Computed values

Cs2TlBr5 in Pnma, (101) facet, terminated by 2 Br, with Cs, TlBr (out of CsTlBr), Cs (out of CsTlBr), Br and 2 Br beneath, from the bulk band edges
functional: HSE06
valence band maximum below the vacuum level: 6.1 eV

Zr3Zn in Pm-3n, (110) facet, terminated by half a plane of Zn, with Zr beneath
functional: r2SCAN
surface energy γ: 1.9 J/m²

Pt0.746Ag0.254 in Fm-3m, random solid solution
functional: r2SCAN
V/N: 16 Å³ per atom

trigonal Se in P3121, (10-10) facet, Se-terminated, with Se and Se beneath
functional: r2SCAN+rVV10
directionally averaged tensile surface stress: 0.3 N/m

CaAl4S7 in Pmn21, Al vacancy, site 4b at 0.25 0.84 0.73, in the growth that favours it most
functional: r2SCAN with HSE06 band edges
ΔHf (EF = E_VBM + Eg/2): 1.74 eV

SrZn2O3 in Immm, lanthanum incorporated on the strontium sublattice (La_{Sr}), at the chemical potential limit most favorable to the defect
functional: r2SCAN with HSE06 band edges
ΔHf (EF = E_VBM + Eg/2): -0.24 eV

Ba4RuIr2O10 in Cmc21, (010) facet, terminated by 2 O, with 2 Ba and RuIrO2 beneath, from the bulk band edges
functional: HSE06
valence band maximum below the vacuum level: 3.2 eV

NaErS2 in R-3m, magnesium incorporated on the sodium sublattice (Mg_{Na}), at the chemical potential limit most favorable to the defect
functional: r2SCAN with HSE06 band edges
remark: further charges may be stable
ΔHf (EF = E_VBM + Eg/2): -0.76 eV